Computed values

HSE predicts that AgPb4V3O12 [#173] has an E_f of -1.82 eV/atom.